First-principles data

monoclinic HfO2 (P21/c), Au on Hf's site, charge +2, spin 1/2, about C1 symmetry, nucleus: O with 3 Hf at 2.15 to 2.20 Å, with the most spin by HSE06 -> isotropic ¹⁷O hyperfine coupling a -49.2 MHz, axial ¹⁷O hyperfine coupling b (A∥ = a + 2b) -120 MHz, quadrupole coupling eQVzz/h of ¹⁷O -13.0 MHz, field-gradient asymmetry η 0.05, net spin on the atom (in its Voronoi cell) 0.780 electrons, net s spin on the atom (in its PAW sphere) 0.012 electrons